When a neutral Al atom on Si's site in clean Si(001)-2×1, with its top layer of Ge (2.36 nm² cell) is calculated with rev-vdW-DF2//r2SCAN+rVV10 (remark: r2SCAN+rVV10 missed its lab check; may include the trapping of the dopant's carrier), the segregation energy from the ninth atomic layer to the second atomic layer (negative if favourable) is -0.44 eV, the segregation energy from the ninth atomic layer to the third atomic layer (between the dimer rows) (negative if favourable) is -0.32 eV, the segregation energy from the ninth atomic layer to the third atomic layer (under a dimer row) (negative if favourable) is -0.44 eV, the segregation energy from the ninth atomic layer to the fourth atomic layer (between the dimer rows) (negative if favourable) is -0.23 eV, the segregation energy from the ninth atomic layer to the fourth atomic layer (under a dimer row) (negative if favourable) is -0.10 eV and the segregation energy from the ninth atomic layer to the sixth atomic layer (negative if favourable) is -0.05 eV.